Calculated properties

ZrTeO4 (P2_1/c, monoclinic) | r²SCAN, of the electrons alone, at long wavelengths | birefringence 0.149 | refractive index 2.210
SrGe4O9 (P321, trigonal) | HSE06, of the electrons alone, at long wavelengths | birefringence 0.001 | refractive index 1.753
scheelite LaNbO4 | r²SCAN, of the electrons alone, at long wavelengths | birefringence 0.049 | refractive index 2.081; vs experimental value: LaNbO4 (C2/c): refractive index = 2.105 (at 589 nm, middle principal value)
BiScO3 (R-3) | r²SCAN, of the electrons alone, at long wavelengths | birefringence 0.132 | refractive index 2.091
GdTaO4 (C2/c, monoclinic) | HSE06, on the structure from r²SCAN, of the electrons alone, at long wavelengths | birefringence 0.101 | refractive index 2.040
Y2Zr2O7 (Fd-3m, cubic) | r²SCAN, of the electrons alone, at long wavelengths | birefringence 0.000 | refractive index 2.090
Sr5LaAlHf3Ge2O18 (C2) | r²SCAN, of the electrons alone, at long wavelengths | birefringence 0.017 | refractive index 2.018
LaSc(BO3)2 (R-3, rhombohedral) | r²SCAN, of the electrons alone, at long wavelengths | birefringence 0.090 | refractive index 1.860
Sr3VO4(AsO4) (R3) | r²SCAN, of the electrons alone, at long wavelengths | birefringence 0.012 | refractive index 1.835
Pb4ZnBeSi4O14 (P-4, tetragonal) | r²SCAN, of the electrons alone, at long wavelengths | birefringence 0.053 | refractive index 1.951
Be2Te3O8 (C2/c, monoclinic) | r²SCAN, of the electrons alone, at long wavelengths | birefringence 0.245 | refractive index 1.886
Al2O2(TeO3) (P-1, triclinic) | r²SCAN, of the electrons alone, at long wavelengths | birefringence 0.061 | refractive index 1.923